Computed values

compound	space group	system	theory	remark	result
tetragonal Zr2Al (1 0 1) surface	No. 140	8.5 Å thick layer	r2SCAN	-	N(E) within ~0.2 eV of EF 1.070 states/eV per atom
MgPt2Al	-	slab cut parallel to the (001) plane, thickness ≈ 10 Å, indices referred to the ordered cell, Cd substituted for the outermost Mg	WC	doubtful	N(E) within ~0.2 eV of EF 0.406 states/eV per atom
MoSi2-type Au2Al (0 0 1) surface	-	8.7 Å thick layer	LDA	-	N(E) within ~0.2 eV of EF 0.336 states/eV per atom
L11 PtCu (10-10) surface	-	6.3 Å thick layer	PBEsol	-	N(E) within ~0.2 eV of EF 0.864 states/eV per atom
ω-Ti (0001) surface	-	14.9 Å thick layer	PBE	-	N(E) within ~0.2 eV of EF 1.035 states/eV per atom
Al (1 1 1) surface	-	6.9 Å thick layer	r2SCAN	doubtful	N(E) within ~0.2 eV of EF 0.331 states/eV per atom
La2BiO2	I4/mmm	-	PBE	doubtful	N(E) within ~0.2 eV of EF 0.156 states/eV per atom
CsCl-type VMn (1 1 0) surface	-	4.0 Å thick layer	LDA	doubtful	N(E) within ~0.2 eV of EF 1.305 states/eV per atom
C54 TiGe2 (1 0 0) surface	-	3.7 Å thick layer	PBE+rVV10L	-	N(E) within ~0.2 eV of EF 0.675 states/eV per atom
FeB	-	slab cut parallel to the (001) plane, ~7 Å thick, outermost B replaced by Ga	PBEsol	-	N(E) within ~0.2 eV of EF 0.716 states/eV per atom; spin polarization near the Fermi level -35.55 %; maximum local spin moment 1.678 μ_B
cubic MnPd2Li	No. 225	-	PW91	-	N(E) within ~0.2 eV of EF 0.299 states/eV per atom; average vF 6.164 10⁵ m/s; spin polarization near the Fermi level -9.42 %; maximum local spin moment 3.752 μ_B
simple cubic Ge (1 1 1) surface	-	6.2 Å thick layer	r2SCAN	doubtful: this method may have relaxed the cell to another structure than the given one	N(E) within ~0.2 eV of EF 0.253 states/eV per atom